Computed values

Calculations on interstitial sodium (Na_i) in zircon-type ZrSiO4 (each chemical potential set to the energy per atom of the pure element) with rev-vdW-DF2 with HSE06 band edges (remark: a lower state may be missing; not checked against measurements) yield a defect formation energy E^f for a mid-gap Fermi level of 1.12 eV and a favoured charge state with the Fermi energy at the middle of the band gap of 1 e.

With HSE06, we obtain for chlorine on the tellurium site (ClTe) in rhombohedral Sb2Te3 (substitutional 3a site bonded to 6 Sb, mean bond length at the site 3.17 Å, atoms exchanged with the pure elemental phases) (remark: an unsure finite-size correction; not checked against measurements) a defect formation energy E^f for a mid-gap Fermi level of -0.59 eV, a favoured charge state with the Fermi energy at the middle of the band gap of 1 e and a formation energy in the +1 charge state with the Fermi level at the valence band maximum of -0.80 eV.

Calculations on a substitutional niobium atom (NbSi) in Si (each chemical potential set to the energy per atom of the pure element) with r2SCAN with HSE06 band edges (remark: not checked against measurements) yield a defect formation energy E^f for a mid-gap Fermi level of 3.12 eV and a favoured charge state with the Fermi energy at the middle of the band gap of 0.00 e.

Calculations on interstitial lithium (Li_i) in zincblende SiC (each chemical potential set to the energy per atom of the pure element) with r2SCAN with HSE06 band edges (remark: a lower state may be missing; not checked against measurements) yield a defect formation energy E^f for a mid-gap Fermi level of 0.69 eV and a favoured charge state with the Fermi energy at the middle of the band gap of 1 e.

Calculations on interstitial magnesium (Mg_i) in CuAu-I Ga0.5Al0.5As (ordered alloy, elemental reference states for all atomic chemical potentials) with rev-vdW-DF2 with HSE06 band edges (remark: a lower state may be missing; not checked against measurements) yield a defect formation energy E^f for a mid-gap Fermi level of 1.35 eV and a favoured charge state with the Fermi energy at the middle of the band gap of 2 e.

Calculations on B on Al's site in wurtzite AlN (P63mc) (with the pure elements as reservoirs) with rev-vdW-DF2 with HSE06 band edges (remark: not checked against measurements) yield a defect formation energy E^f for a mid-gap Fermi level of 2.09 eV and a favoured charge state with the Fermi energy at the middle of the band gap of 0.00 e.

With rev-vdW-DF2 with HSE06 band edges, we obtain for interstitial C in alpha-Al2O3 (R-3c) (with the pure elements as reservoirs) (remark: a lower state may be missing; not checked against measurements) a defect formation energy E^f for a mid-gap Fermi level of 8.08 eV and a favoured charge state with the Fermi energy at the middle of the band gap of 2 e.

Calculations on S on O's site in rutile GeO2 (P42/mnm) (with the pure elements as reservoirs) with r2SCAN with HSE06 band edges (remark: not checked against measurements) yield a defect formation energy E^f for a mid-gap Fermi level of 5.74 eV and a favoured charge state with the Fermi energy at the middle of the band gap of 0.00 e.